DFT results

Compound; Space group; Functional; Computed band gap [eV]
InSbSTe₂; Cm, no. 8; HSE06; 0.00
Ti6Co5Ir; Immm; HSE06; 0.00